Simulation summary

1. HgCsSbSe3 (Cmc2_1, No. 36): HSEsol volume 31.4 Å³/atom
2. AlCuSeS (I2_12_12_1, No. 24): r²SCAN density 4.21 g/cm³, energy above competing phases 9 meV/atom, cohesive energy 4.10 eV/atom
3. Pd5SmAs (P4/mmm, No. 123): r²SCAN energy of formation -0.70 eV/atom
4. Sc5Te8 (C2/m, No. 12): r²SCAN net moment 0.00 μB/atom
5. Pr2(CN2)NBr (Cmmm): HSE06 volume 18.2 Å³/atom
6. Y8As4S3(0 1 0) surface (C2/m, No. 12): r2SCAN+rVV10 surface energy 0.87 J/m2
7. Rh4SrSb12 (Im-3, No. 204): r²SCAN mean energy of a set of vacancies 0.86 eV
8. Pd5Se (C2/m, No. 12): r²SCAN bulk modulus 157 GPa